First-principles data

Crystal & Symmetry & Functional & Result \\
\hline
AcNO & C2/m & DFT-r2SCAN & hole eff. mass (b direction) 0.83 m₀; m$_h$ at 18° to [100] 2.3 m₀; m$_h$ at 18° to the (001) plane normal 7.1 m₀ \\
Al$_8$Ga$_2$Pt & C2/m & DFT-r2SCAN & mean atoms-in-molecules (AIM) charge on Pt -4.34 e; mean atoms-in-molecules (AIM) charge on Ga -1.30 e; mean atoms-in-molecules (AIM) charge on Al 0.87 e \\
LuPdSn & P$\bar{6}$2m & DFT-r2SCAN & electric field gradient V$_{zz}$ at Lu -7.21 ×10²¹ V/m²; EFG asymmetry parameter η at the Lu site 0.63; Lu NQCC (absolute value) 608 MHz; highest nuclear quadrupole resonance frequency of lutetium 125 MHz; electric field gradient V$_{zz}$ at Sn -8.30 ×10²¹ V/m²; EFG asymmetry parameter η at the Sn site 0.65 \\
Cu$_3$Ga$_3$Se$_2$Te$_4$ & C2 & r2SCAN+rVV10 & elastic shear modulus 29.1 GPa; Young's modulus E 75.5 GPa; Poisson's ratio 0.30; calculated density 5.90 g/cm3; bulk modulus of elasticity 61.8 GPa; universal elastic anisotropy index 0.74 \\
As$_3$Ca$_2$GePd$_4$ & P$\bar{4}$m2 & DFT-r2SCAN & electronic DOS at the Fermi energy 0.49 per eV per atom \\
scheelite GeO$_4$Th & - & DFT-HSE06 & theoretical bandgap 6.1 eV \\
AuLa$_8$Sn$_2$ & C2/m & DFT-r2SCAN & unscreened free-carrier plasma energy ħω_p 2.00 eV; minimum unscreened ħω_p over polarizations 1.59 eV; ħω of the lowest plasmon 11.52 eV; quasi-static Q$_{LSPR}$ (−ε$_1$/ε$_2$) at 633 nm 0.29; solar absorptivity of the opaque material 39 %; daylight transmittance of a 10 nm film 26 % \\
CoO$_6$Sb$_2$ & P321 & r2SCAN+U & 2p orbital population per O atom (occupied states) 5.1; normalized first moment of the occupied O 2p projected density of states about the VBM -3.58 eV \\
CoO$_6$RuY$_2$ & P2$_1$/c & r2SCAN+U & electron effective mass 4.50 m₀ \\
MgHf2ZrRh4 & R-3m & DFT-r2SCAN & ΔE$_f$ -0.9 eV/atom \\
MgBr2·4H2O & P21/c & r2SCAN+rVV10 & electron mass 9° off the c-axis 0.37 m₀; m$_e$* at 9° from the (100) plane normal 0.38 m₀; electron m* (∥ b) 0.43 m₀ \\
Ca$_2$Cu$_3$Ga$_4$Ru & P$\bar{4}$m2 & DFT-r2SCAN & plasma frequency 4.51 eV; RMS Fermi velocity 6.07 ×10⁵ m/s; figure of merit ρ$_{0λ}$ 15.6 ×10⁻¹⁶ Ω m²; minimum plasma energy ħω_p 3.05 eV; largest principal plasma frequency 5.08 eV; resistivity × MFP along the best axis 12.6 ×10⁻¹⁶ Ω m² \\